First-principles data

With PBEsol, we obtain for Ta2Mo5Co [No. 47] a lowest optical phonon frequency at Γ (imaginary shown as negative) of 92.08 cm⁻¹.
Calculations on Pd7Pb [No. 225] with r2SCAN yield an electronic density of states near the Fermi level (within about 0.2 eV) of 1.184 states/eV per atom.
Calculations on WSbBi [No. 139] (uniaxial strain ∥ [001]: -0.8%) with vdW-DF-C09 yield an electronic density of states near the Fermi level (within about 0.2 eV) of 0.469 states/eV per atom.
With PBEsol, we obtain for Mn2Se3 [No. 11] a magnetic moment per atom of 1.07 μB/atom.
With HSE06, we obtain for ordered Rb0.5K0.5HSO3 [No. 1] (uniaxial strain ∥ [001]: -1.5%) a calculated Eg (direct) of 6.526 eV, an elastic strain energy of 0.379 meV atom⁻¹ and a uniaxial stress (tension positive) of -0.344 GPa.
With PET-OMat-S (machine-learned potential), we obtain for NpN2 [No. 225] an E_form of -1.07 eV atom⁻¹.
Calculations on CuSiF6 [No. 2] (in the CuGeF6 lattice) with HSE06 yield a magnetic moment per atom of 0.12 μB/atom.
Calculations on Mg2AlSi2 [No. 71] with v2-sregTM yield an electronic density of states near the Fermi level (within about 0.2 eV) of 0.335 states/eV per atom.